lithium niobite (LiNbO2) (No. 194), As-on-O substitution (As_O), 1 of 16 replaced by PBEsol => ΔE_sub 6.93 eV